At the LDA level, Cd2Y (space group Fd-3m) (on the lattice of Mg2Y) shows a theoretical band-gap energy of 0.00 eV.

At the PBEsol level, Sn$_4$O (space group No. 221) shows a theoretical band-gap energy of 0.00 eV.

According to optB88-vdW, ordered GeS$_{1.5}$Se$_{0.5}$ (space group No. 8) has a theoretical band-gap energy of 1.21 eV.

According to evGW0@r2SCAN, Mg6SO3Se2 (space group P1) (at 3 GPa) has a theoretical band-gap energy of 4.81 eV.

At the HSEsol+SOC level, CaLa2SnO (space group P4/mmm) shows a theoretical band-gap energy of 0.00 eV.

According to HSE06, LiMnCl$_6$ (space group No. 12) has a theoretical band-gap energy of 1.16 eV.

According to HSEsol, NbWTiC3 (space group Cm) has a theoretical band-gap energy of 0.00 eV.

At the HSE06 level, Hg$_3$MoN$_4$ (space group No. 31) shows a theoretical band-gap energy of 1.24 eV.

According to r2SCAN, YSc$_3$O$_6$ (space group No. 148) has a theoretical band-gap energy of 4.71 eV.

At the PBEsol level, ordered Ag$_2$ZnSiSe$_{1.5}$S$_{2.5}$ (space group No. 1) (+1.5% uniaxial strain along [100]) shows a theoretical band-gap energy of 1.27 eV.

At the HSE12s level, Ti4MoIr3 (space group P4/mmm) shows a theoretical band-gap energy of 0.00 eV.

According to PBEsol+DMFT, MoVS2Se2 (space group P3m1) (at 4 GPa) has a theoretical band-gap energy of 0.00 eV.

According to r2SCAN, BeMg3O4 (space group I-42m) has a theoretical band-gap energy of 4.77 eV.

At the HSE06 level, RbTlSn2Cl6 (space group R3) (on the lattice of RbTlPb2Cl6) shows a theoretical band-gap energy of 3.27 eV.

According to HSE06, Ni$_2$As$_2$O$_7$ (space group No. 12) (at 15 GPa) has a theoretical band-gap energy of 4.65 eV.

At the PBEsol level, Zr$_2$ZnN (space group No. 12) shows a theoretical band-gap energy of 0.00 eV.